Calculated properties

formula; symmetry; system; method; remark; result
La8P3Se5; R-3m; neutral Se vacancy (site 1 of 3), 32-atom cell; r²SCAN; -; electronic DOS in a window of about ±0.4 eV centered on the Fermi energy 0.470 states/eV per atom
NaPdTl2F6; I4/mmm; -; GGA-PBEsol; -; electronic DOS in a window of about ±0.4 eV centered on the Fermi energy 0.314 states/eV per atom
rhombohedral AlFeMnMoV; R3m, No. 160; -; SCAN+rVV10; -; electronic DOS in a window of about ±0.4 eV centered on the Fermi energy 0.552 states/eV per atom
CuGeAsS; R3m; -; HSE; -; electronic DOS in a window of about ±0.4 eV centered on the Fermi energy 0.017 states/eV per atom
rhombohedral NbTaC₂; R3m, No. 160; -; BLYP; -; electronic DOS in a window of about ±0.4 eV centered on the Fermi energy 0.355 states/eV per atom
Sc2TiSnN; P4/mmm; As substituting for N, 1 in 6; r²SCAN; -; electronic DOS in a window of about ±0.4 eV centered on the Fermi energy 0.828 states/eV per atom
rhombohedral AlGaPdLa; R3m, No. 160; Tl-on-Ga substitution (Tl(Ga)), 1 in 8; HSE; -; electronic DOS in a window of about ±0.4 eV centered on the Fermi energy 0.512 states/eV per atom
cubic IrMo₃; Pm3̄n, No. 223; Re-on-Ir substitution (Re(Ir)), 1 in 8; GGA-PBEsol; -; electronic DOS in a window of about ±0.4 eV centered on the Fermi energy 1.023 states/eV per atom
ReAgF6; R-3; Fe substituting for Re, 1 in 4; GGA-PBEsol; -; "electronic DOS in a window of about ±0.4 eV centered on the Fermi energy 0.421 states/eV per atom; electron spin polarization in an energy window around E_F 97.74 %; cell spin magnetic moment 9 μB"
rhombohedral Cu₂Ag₃; R3̄m, No. 166; -; GGA-PBEsol; -; electronic DOS in a window of about ±0.4 eV centered on the Fermi energy 0.285 states/eV per atom
cubic ZnMgCaBa; F4̄3m, No. 216; neutral Mg on the Ca site (Mg(Ca)), 32-atom cell; GGA-PBEsol; -; electronic DOS in a window of about ±0.4 eV centered on the Fermi energy 0.833 states/eV per atom
Sr7Ca3; C2/m; Sc substituting for Sr (site 3 of 4), 14.3% Sc; r²SCAN+SOC; -; electronic DOS in a window of about ±0.4 eV centered on the Fermi energy 1.373 states/eV per atom
monoclinic HfLaBa₂O₆; C2/m, No. 12; neutral interstitial Hf (Hfᵢ), 30-atom cell; AM05; doubtful: the average over energy may be far from the value at the Fermi level itself, and can even change the other way; electronic DOS in a window of about ±0.4 eV centered on the Fermi energy 0.091 states/eV per atom
tetragonal Al₅CoTaTi₃; P4mm, No. 99; neutral vacant Al site (Vac(Al)) (site 5 of 5), 40-atom cell; r²SCAN-L; -; electronic DOS in a window of about ±0.4 eV centered on the Fermi energy 0.758 states/eV per atom
orthorhombic SnIn₂Ag₅; Pmmm, No. 47; Zn-on-In substitution (Zn(In)), 25% Zn; r²SCAN+SOC; -; electronic DOS in a window of about ±0.4 eV centered on the Fermi energy 0.292 states/eV per atom
tetragonal Ni₂HfSi₂; I4/mmm, No. 139; Ge-on-Si substitution (Ge(Si)), 1 in 18; HISS; -; electronic DOS in a window of about ±0.4 eV centered on the Fermi energy 0.301 states/eV per atom